{"compound": "Ca2YMgTe4", "space_group": "P2/m", "method": "r²SCAN+rVV10", "elastic stiffness constant C44 [GPa]": 39.1, "elastic stiffness constant C55 [GPa]": 37.5, "elastic stiffness constant C66 [GPa]": 27.9, "elastic stiffness constant C15 [GPa]": -11.5, "elastic stiffness constant C25 [GPa]": 12.5, "elastic stiffness constant C35 [GPa]": 1.5}